Computed values

Within DFT-PBE, monoclinic NaGeI3 in P2_1/m is found to have a mean distance from the Na site to its 7 nearest neighbours of 3.546 Å.